Simulation summary

hexagonal BCl3 (space group P63/m), at p = 1 GPa by DD-r2SCANH -> computed Eg (direct) 8.746 eV
rhombohedral Pb2SnBr6 (space group R-3m), at p = 3 GPa by rVV10 -> computed Eg (direct) 1.815 eV
rhombohedral MgCN2 (space group R-3m), [0001] axis strained uniaxially by -0.5% by GW (G₀W₀@r2SCAN) -> computed Eg (direct) 6.716 eV
rhombohedral BeZn4S3Se2 (space group R3m) by r2SCAN+D3(BJ)-ATM -> computed Eg (direct) 2.227 eV